Compound	Space group	System	Functional	Remark	Ca 2p BE shift vs. pristine crystal [eV]	Initial-state contribution to the Ca 2p core-level shift relative to the perfect crystal [eV]	Screening contribution to the Ca 2p binding-energy shift with respect to the pristine crystal [eV]
CaF2	Fm-3m	vacancy of F, charge +1, atom: Ca with 7 F at 2.25 to 2.31 Å, 2.5 Å from the defect	r²SCAN ΔSCF	such values missed their lab check, which had only other elements	0.42	0.42	0.00